First-principles data

## tetragonal CdSnAs₂ (100)/cubic InAs (100) heterojunction, fit 3
r2SCAN+rVV10 results
remark: not checked against measurements
valence-band edge of the film above that of the substrate: 0.02 eV
conduction-band edge of the film above that of the substrate: 0.00 eV

## monoclinic RbAu(SeO₄)₂ in C2/m, at T = 300 K
r²SCAN results
lattice thermal conductivity along the b axis within a single 100 nm grain: 2.7 W/m-K

## orthorhombic Nb₂CoIr₅ in Amm2
r2SCAN + SOC results
magnetocrystalline anisotropy coefficient: 0.42 MJ/m³
MCA energy: 0.30 meV per magnetic atom

## monoclinic Ga₇BN₈ in Cm, gallium-on-nitrogen antisite, 4b lattice site, (x, y, z) = (0.08, 0.28, 0.53), growth limit where this defect forms most easily
r2SCAN with HSE06 band edges results
remark: further charges may be stable
charge-state +3 formation energy (EF at the VB maximum): -0.91 eV
charge-state +2 formation energy (EF at the VB maximum): 0.43 eV

## orthorhombic Ga₅P₃Se₂S in Pmm2
r²SCAN results
root-mean-square displacement of gallium atoms along a at 298 K: 0.093 angstrom
rms displacement u_rms of Ga along [010] at T = 298 K: 0.089 angstrom
u_rms of Ga along c at 298 K: 0.094 angstrom
root-mean-square displacement of phosphorus atoms along a at 298 K: 0.084 angstrom
rms displacement u_rms of P along [010] at T = 298 K: 0.083 angstrom
u_rms of P along c at 298 K: 0.085 angstrom

## monoclinic CaIn₂PaTe₄ in P2/m
r2SCAN+rVV10 results
E_form: -0.92 eV per atom

## orthorhombic La₄PtAg₃ in Pmm2
r²SCAN results
zz component of the Pt electric-field-gradient tensor in its principal axis system: -17.3 ×10²¹ V/m²
EFG asymmetry parameter η at the Pt site: 0.08

## monoclinic La₄IrAg₂ in C2/m
r²SCAN results
magnetization M: 0.00 μB/atom

## distorted perovskite CaHfS₃, positive charge carriers (holes)
HSE06 + SOC results
max. power factor/τ (T = 600 K): 23 ×10¹⁰ W/(m K² s)
max. power factor/τ (T = 900 K): 37 ×10¹⁰ W/(m K² s)

## orthorhombic LaInO3 in Pnma, Zr on La's site
r2SCAN with HSE06 band edges results
remark: further charges may be stable
transition level ε(+1/-1) measured down from the CBM: 0.04 eV

## monoclinic K₃Sc₂NpSe₆ in C2/m
r2SCAN+rVV10 results
computed bandgap energy: 0.76 eV

## Na2MnCl4 in Pbam
r2SCAN + SOC results
magnetocrystalline anisotropy coefficient: 0.050 MJ/m³
MCA energy: 0.049 meV per magnetic atom